Computed values

With GGA-PBEsol, we obtain for antifluorite dimagnesium carbide an ε(0) of 16.9.

Calculations on trigonal B<sub>5</sub>AlP<sub>4</sub>As<sub>2</sub> in No. 156 with PET-MAD-S 1.6 (machine-learned potential) yield a VRH shear modulus G of 103.2 GPa, a modulus of elasticity (Hill average) of 244.6 GPa, a C<sub>11</sub> of 282.8 GPa, a C<sub>12</sub> of 54.78 GPa, a C<sub>13</sub> of 41.05 GPa and a C<sub>33</sub> of 325.5 GPa.

Calculations on trigonal CoPd<sub>2</sub>Al<sub>3</sub> in No. 164 with r²SCAN yield a compression modulus of 178 GPa.

With r²SCAN, we obtain for Pb2AlTaO6 in Fm-3m a ΔH<sub>f</sub> of -2.47 eV atom⁻¹.

Calculations on tetragonal ordered Mg<sub>0.2</sub>Cd<sub>0.8</sub>Te in No. 119 with SCAN yield an electron band mass of 0.10 m₀.

Calculations on tetragonal CsNaZnS<sub>2</sub> in No. 119 with HSE yield a cell volume per atom of 26.2 Å^3/atom.

Calculations on InGa5PSb5 in P3m1 with GGA-PBEsol yield a ΔH<sub>f</sub> of -0.09 eV atom⁻¹.

Calculations on Heusler ScPd<sub>2</sub>In in No. 225 (on the lattice of TiPd2In) with BEEF-vdW yield a wavenumber of the lowest-lying optical phonon at the Brillouin zone centre (negative if imaginary) of 112.8 1/cm.